First-principles data

wurtzite SiC, starting prototype: wurtzite | LDA | E − E(P3m1): -801.7 meV/atom